First-principles data

Task: estimate the ωB97M-V/SMD//B3LYP-D4 result for the aqueous cleavage of the Sn-O bond of Sn(OH)3-OSn(OH)3 (a cluster model of SnO2) by HF2⁻ (no further explicit waters, etchant at 1 mol/L, a path on which the metal first binds the new group) (remark: this method missed its lab check; the metal has fewer neighbors than in many solids, so may react far more easily than its film; the metal may hold too few waters; with so few waters the barrier may be far off; ωB97M-V's barriers on metals are below measured ones; forms with a further bridge, which can be much lower, were left out).
Answer: gas-phase electronic energy component of the Gibbs free energy of activation at 25 °C 52.1 kJ mol⁻¹, implicit solvation contribution to the free energy barrier at 25 °C 12.0 kJ mol⁻¹, zero-point component ΔE$_{ZPE}$ of the Gibbs activation energy at 25 °C -11.4 kJ mol⁻¹, thermal enthalpy contribution to ΔG‡ at 25 °C -2.0 kJ mol⁻¹ and ΔG‡ − ΔH‡ at 25 °C (entropic term, −TΔS‡) 2.0 kJ mol⁻¹

Task: estimate the optB88-vdW//rev-vdW-DF2 result for Al(N(CH3)2)3 adsorbed on Al-terminated RuAl(100) precovered with 6.2 CO per nm² (1.61 nm² cell) (remark: the same calculation in rev-vdW-DF2 missed its lab check on clean surfaces; an adsorbed state may be short-lived).
Answer: surface binding energy of the adsorbate, E$_{b}$ (negative if bound) -0.97 eV

Q: What does r2SCAN on HSE06 geometries give for substitutional La on the Al site adjacent to substitutional Ga on the Al site (LaAl–GaAl) in alpha-Al$_{2}$O$_{3}$ (charge +2, spin 1, about C1 symmetry, nucleus: O with 3 Al at 1.87 to 1.99 Å, with the most spin)?
A: The ¹⁷O quadrupolar coupling constant C$_{Q}$ is -8.36 MHz and the spin-up minus spin-down electron count in the atom's Voronoi cell is 0.537 electrons.

Q: What does DD-PBE0 on HSE06 geometries give for an O-site vacancy adjacent to substitutional Mg on the Zr site (VO–MgZr) in monoclinic ZrO$_{2}$ (space group P2$_{1}$/c) (charge +1, spin 1/2, on the O site with 3 Zr at a mean 2.09 Å, about C1 symmetry, nucleus: Zr with 7 O at 2.09 to 2.34 Å, 3.9 Å from the atom with the most spin) (remark: this charge is never the stable one; the isotropic part is numerically unsure by about 3 MHz; the isotropic part lacks core polarization)?
A: The a$_{iso}$(⁹¹Zr) is 1.19 MHz.

Q: What does RPBE//rev-vdW-DF2 give for Rh(EtCp)(chd) adsorbed on Rh(111) precovered with 7.6 CO per nm² (1.57 nm² cell, chd: 1,3-cyclohexadiene) (remark: the same calculation in rev-vdW-DF2 missed its lab check on clean surfaces)?
A: The surface binding energy of the adsorbate, E$_{b}$ (negative if bound) is 1.00 eV and the ΔΔE_ads vs. clean surface (positive = weaker binding) is 0.46 eV.

Q: What does HISS give for H interstitial in amorphous In-Zn-O (In:Zn = 5:1) (174-atom sample no. 6, Fermi level at the conduction band minimum, against ½H2) (remark: a learned potential made the glass; the activation energy is too high, to judge by measurements)?
A: The ΔE$_{f}$(min) + ΔE$_{m}$(long-range) for charge state +1 is -0.01 eV.

Task: estimate the PBEsol ΔSCF on r2SCAN+rVV10 geometries result for a C atom (in C2H6N; bonded to 3 H and N; one of 2 alike) of reacted ZrCp(NMe2)3 (split into C9H17N2Zr (on Si and Ti) and C2H6N (on Ti)) on clean C54-TiSi$_{2}$(001) (coverage 0.64 per nm²) (remark: its lab check passed, but had no case like this; the thin slab distorts; the surface is metastable, as it has a lower form; other products may be lower).
Answer: BE(C 1s) relative to the Fermi edge with single-line experimental calibration 285.35 eV

Q: What does HSE06 give for Nb on Hf's site next to a vacancy of O in monoclinic HfO2 (space group P21/c) (charge 0, spin 1/2, on the O site with 4 Hf at a mean 2.20 Å, about C1 symmetry)?
A: The total spin population on the Hf atoms is 0.01 electrons, the total spin population on the Nb atoms is 0.81 electrons and the total spin population on the O atoms is 0.18 electrons.